Computed values

r2SCAN run on ZnHfF6 (Fm-3m), temperature: 300 finished: κL along c at 300 K (r2SCAN-BTE) = 3.75 W m-1 K-1